Simulation summary

Crystal, Space group, Method, Absorption of a small sphere in water (400 to 700 nm) [μm²/μm³], Absorption of a small sphere in water (700 to 1350 nm) [μm²/μm³]
TaV2Ga, No. 123, DFT (r2SCAN), 9.9, 3.3
Ba3Rh2Sn3, No. 63, DFT (r2SCAN), 25, 8.2
Ti4C3As, P63/mmc, DFT (r2SCAN), 14, 5.8
TiV2Mo5, No. 139, DFT (r2SCAN), 10, 3.8
NaBa3Si23, No. 223, DFT (r2SCAN), 6.7, 10
HfFeIrSn, No. 216, DFT (r2SCAN), 8.7, 5.8
SrCa2Pd7Pt2, No. 166, DFT (r2SCAN), 19, 4.9
Sc3Ni8Al, No. 160, DFT (r2SCAN), 17, 3.8